Computed values

## ZnMnF5 in P21/c
r2SCAN+U results
effective mass of electrons: 3.40 mₑ